Simulation summary

r2SCAN gives the scandium nickel silicide ScNi2Si2 (I4/mmm) (remark: not checked against measurements) an aa component of the squared intraband plasma frequency, (ħω_p,aa)² of 19.7 eV² and a ħ²ω_p² (Drude, E ∥ c) of 39.2 eV². r²SCAN+rVV10 predicts that a shorted capacitor of wurtzite Al0.67Sc0.33N (0001) on Pt(111) and under Ti-ended TiN(111) (8 cation planes thick, ordered alloy with zigzag chains of the rarer cation, fcc Pt and rock-salt TiN strained to fit the film, abrupt single-domain model, polarized away from the top interface) (remark: not checked against measurements; the top electrode is strained by up to 5.6%) has an electric field in the film perpendicular to the interfaces (positive in the polarisation direction) of 8.8 MV/cm. PBE0-D3(BJ)//ωB97X-D3(BJ) gives the gas-phase dissociative ionization e⁻ + LaH(OMe)2 → LaH(OMe) + OCH3⁺ (rearranged) + 2 e⁻ (remark: not checked against measurements) a thermodynamic threshold (T = 0 K) of 11.91 eV. r2SCAN gives the yttrium cobalt boride YCo2B2 (I4/mmm) (remark: not checked against measurements) a total Fermi surface area, summed over both spins of 21.3 Å⁻², an average Fermi velocity of 5.52 ×10⁵ m/s and a g(EF), electronic density of states per atom at the Fermi level of 0.293 states/(eV atom). RPBE//rev-vdW-DF2 gives SiHF3 adsorbed on Si/Ti-terminated C54-TiSi2(131) (axes a < b < c) (remark: the same calculation in rev-vdW-DF2 missed its lab check; some starts fell apart, so it may be short-lived) a ΔE_ads (negative for stable adsorption) of -0.47 eV and an E_f [HF(g)/SiH4(g)/H2(g) reference] of -3.99 eV. harmonic transition-state theory on optB88-vdW//rev-vdW-DF2 gives WO2(C2H4)Cl* dissociation into WO2Cl* and C2H4* on W(110) (remark: the same calculation in rev-vdW-DF2 missed its lab check on barriers) a log10 kf(200 °C) in s⁻¹ of 4.7, a log10 kf(300 °C) in s⁻¹ of 6.2, a log10 kf(400 °C) in s⁻¹ of 7.2 and a log10 of the reverse rate constant in s⁻¹ at 300 °C, per site at unit coverages of 2.3. r²SCAN with semicore states predicts that an In atom (bonded to 4 O at 2.02 to 2.10 Å) in amorphous InGaZnO4 (cooled at 270 K/ps) (defect-free, quenched sample 6) (remark: such values missed their lab check, which had only other elements; a learned potential made the glass) has a nuclear quadrupole interaction constant C_Q(¹¹⁵In) of 231 MHz. r²SCAN+rVV10 on rescaled rev-vdW-DF2 geometries predicts that P substituting for one Al atom in the outermost atomic layer of Al-terminated Al3Ta(110) (remark: the same calculation in rev-vdW-DF2 missed its lab check on pure metals) has a P-on-Al defect formation energy E_f (chemical potentials: gas-phase PH3 − 3/2 H2 for P, elemental solid for Al) of -0.43 eV and an energy change on moving the impurity to this site from an equivalent site 5.3 Å below the surface of -1.11 eV. r²SCAN on r²SCAN+rVV10 geometries predicts that one HF molecule in hydrogenated amorphous silicon-carbon alloy (a-SiC:H) with 42 at.% H (model composition Si40C44H60) (lowest-energy solute site in one amorphous cell, centred 2.23 Å from the nearest atom of the solute-free host, minimum solute–host separation r(H–H) = 1.45 Å) (remark: not checked against measurements; the glass is a bond-switching model) has a gas insertion energy E_ins (w.r.t. the free gas, negative for binding) of -0.31 eV. HSE06 gives polar orthorhombic (Pca21) ZrO2 with Gd on 6.25% of the cation sites and F on 3.12% of the anion sites (fully relaxed (zero stress), one Zr30Gd2O62F2 SQS realization, single ferroelectric domain, Voigt axes 1 ∥ long lattice vector and 3 ∥ P counted from fluorite) (remark: not checked against measurements) a piezoelectric modulus e33 of -1.32 C/m², a piezoelectric modulus e31 of -1.93 C/m², a piezoelectric modulus e32 of -1.65 C/m², a piezoelectric modulus e15 of -0.31 C/m² and a piezoelectric modulus e24 of 0.67 C/m². ωB97M-V//ωB97X-D3(BJ) gives the gas-phase dissociative ionization e⁻ + AlH2(SMe) → AlH(SMe)⁺ + H + 2 e⁻ (remark: not checked against measurements) a thermodynamic threshold (T = 0 K) of 10.42 eV. r2SCAN predicts that F on O's site in amorphous Ga-Zn oxide (Ga:Zn = 2:1) (charge +1, as a fluoride ion, with F bonded to Ga at 1.90 Å, Ga at 2.10 Å) (remark: a learned potential made the glass) has a highest harmonic vibrational frequency of the defect atoms (host fixed) of 463 cm-1 and an AIM charge q(F) of that atom of -0.80 e. r2SCAN predicts that an O vacancy (charge +1; the missing O was bonded to 1 Ga and 3 Zn; nearest metals Ga at 1.8 Å, Zn at 2.3 Å, Zn at 2.3 Å, Zn at 2.4 Å and Zn at 3.5 Å) in amorphous gallium-zinc oxide (1:5 Ga:Zn) (remark: not checked against measurements; a learned potential made the glass; this form is never the stable one in HSE06) has an rms width of the whole ESR spectrum from In, Ga and H hyperfine coupling of 67.2 mT, a square root of the second central moment of the full EPR spectrum due to In, Ga and H hyperfine interactions without the nucleus contributing most of 0.9 mT and a spin participation ratio (as a fraction of a cell of about 150 atoms) of 0.045. ωB97M-V//ωB97X-D3(BJ) predicts that gaseous MoHF5 (name: pentafluorohydridomolybdenum) (remark: not checked against measurements) has a vertical ionization energy of 12.99 eV, an adiabatic ionization energy (rearranged cation) of 7.88 eV, an electron affinity (vertical) of 3.06 eV, an adiabatic EA of 3.83 eV and a vertical detachment energy (VDE) of the anion of 4.50 eV. RPBE at r²SCAN's lattice gives a Hf–Mg defect pair (Hf_Si–Mg_Si) in β-silicon nitride (charge -2, C1 but nearly Cs symmetry, local vibrational mode: the 3rd highest of 4, mostly of atoms other than the defect's Mg) (remark: may lie within the host's longitudinal optical band) a harmonic vibrational wavenumber of 1174 cm-1. HSE06 predicts that a La substitutional on Mo (La_Mo) in 2H-molybdenum diselenide (P63/mmc) has a r_min(La–Se), charge state q = -3 of 2.79 Å and a displacement of La from the lattice site in charge state -3 of 0.01 Å. RPBE//rev-vdW-DF2 gives the reaction Ni(CH2CHCH)(Cp)* → Ni(Cp)* + CH2CHCH* on Ni/Si-terminated NiSi(111) (remark: this method puts whole depositions too far uphill) an energy change of the surface reaction, each species adsorbed on its own of -0.97 eV. RPBE predicts that Zr at a substitutional site (Zr_Cu) in Cu (copper) (remark: the same calculation in PBEsol missed its lab check) has a triply degenerate eigenvalue of the elastic dipole tensor (> 0 for dilatation of the crystal) of 9.2 eV. HSE06 + transition-state theory with a kT/h prefactor predicts that a •C≡Si_3 centre near the polar-face 4H-SiC/SiO2 interface (0.8 Å into the 4H-SiC from interface 2, the C face, (000-1), of 4H-SiC against SiO2, total charge 0, reaction: C• + H2O → C-OH + H) (remark: one path at one site in one model; not checked against measurements) has a log10 of the ZPE-corrected forward rate constant in s⁻¹ at 125 °C of -14.7, a log10 of the ZPE-corrected forward rate constant in s⁻¹ at 400 °C of -3.2, a log10 of the reverse-reaction rate per second with zero-point vibrational energy correction, 125 °C of 1.6 and a log10 of the reverse-reaction rate per second with zero-point vibrational energy correction, 400 °C of 6.4. DD-RSH-CAM predicts that a Ru substitutional on W (Ru_W) in 2H-tungsten diselenide (P63/mmc) (remark: less sure for a partly filled d or f shell) has a (+/0) charge transition level above the VBM of 0.49 eV and a (+/0) charge transition level below the CBM of 1.02 eV. ωB97M(2)//PBE0-D3(BJ) predicts that the gas-phase reaction Si(NMe2)3(OEt) → SiH(NMe2)3 + MeCHO (remark: not checked against measurements) has a reaction enthalpy change, ΔH_rxn (298 K) of 180.7 kJ mol⁻¹. LDA gives wurtzite Al0.67Sc0.33N with Hf on 4.17% of the cation sites and C on 4.17% of the anion sites (stress-free, one quasi-random Al30Sc16Hf2C2N46 cell) a c-axis longitudinal speed of sound under open-circuit conditions of 7.96 km s⁻¹. one-shot HSE06 on r²SCAN+rVV10 orbitals and geometries gives a freestanding (001)-oriented Hf0.5Zr0.5O2 thin film 6 cation layers thick, cut from the ferroelectric orthorhombic Pca2_1 phase (P ∥ c, alternating Hf/Zr planes, 1×2 cell, 1 OH⁻ (+ face) and 1 H⁺ (− face) adsorbed per 53 Å²) (remark: not checked against measurements) a polymorph energy of the bulk from which the slab was cut, measured from the monoclinic (P21/c) bulk of 66.7 meV per cation. r²SCAN+rVV10//rev-vdW-DF2 gives SiCl2CH2CHCH2* dissociation to CH2CHCH2* + SiCl2* on CoSi2(111)-Si (remark: the same calculation in rev-vdW-DF2 missed its lab check) a forward barrier Ea,fwd, referenced to the adsorbed reactant of 0.78 eV.